Calculated properties

parallel bilayer of GaSe-type InS in AbbA AbbA stacking, bottom-up stacking notation, uppercase anions by optB86b-vdW (remark: not checked against measurements) → energy relative to AbbA BccB stacking 89.82 meV per unit cell, interlayer spacing between the facing atomic planes 3.674 Å
GaS homobilayer, both layers in the same orientation, stacked AbbA AbbA, biaxial strain of +2%, stacking sequence read from the bottom up, capital letters denote anions by HSE06-D3(BJ) on r2SCAN+rVV10 geometries (remark: not checked against measurements; sensitive to the layer spacing, which this method didn't relax) → energy relative to AbbA BccB stacking 96.08 meV per unit cell